luzonite-type Ga0.75Al0.25As, Au_i center, alloy with ordered site occupancies; HSE06; nearest-neighbour Au–Ga distance, charge state +1 2.52 Å; nearest-neighbour Au–As distance, charge state -1 2.42 Å
zinc-blende gallium(III) antimonide, Au_i center; DD-RSH-CAM; nearest-neighbour Au–Ga distance, charge state +1 2.59 Å; nearest-neighbour Au–Ga distance, charge state 0 2.66 Å; nearest-neighbour Au–Ga distance, charge state -1 2.65 Å